Simulation summary

| Crystal | Case | Method | Remark | Thermodynamically stable charge state with E_F at the valence band maximum of amorphous In2O3 [e] |
|---|---|---|---|---|
| oxygen vacancy with incorporated sulfur near the interface between amorphous HfO2 and the amorphous In2O3 beneath it | within non-crystalline HfO2, 1.0 Å from interface no. 1 | HSE06 hybrid DFT | one site in one model; shallow levels aren't counted; includes a wider rearrangement of the stack; a more oxidized form may be more stable; a charge that is stable in HSE06 wasn't tried in r2SCAN; its depth differs with its charge | 6 |